{"compound": "Ag3SnBr2F6", "space_group": "C2/m", "method": "HSE06", "maximum absolute local magnetic moment on Ag (atomic-sphere integration) [μ_B]": 0.35, "maximum absolute local magnetic moment on Br (atomic-sphere integration) [μ_B]": 0.14}
{"compound": "YNpGe2O8", "space_group": "I-4m2", "method": "r²SCAN", "calculated minimum direct energy gap [eV]": 0.72, "calculated E_g^SOC [eV]": 0.47}
{"compound": "beta-GaO(OH)", "space_group": "Pmn21", "method": "HSE06", "calculated bandgap energy [eV]": 5.21, "observed": "GaO(OH) (α, Pnma): optical gap = 5.27 eV (direct allowed transition, sol-gel dip-coated film on quartz, UV-VIS absorption)"}
{"compound": "Y3PtSi3", "space_group": "Imm2", "method": "r²SCAN", "atomic volume [Å³/atom]": 21.2}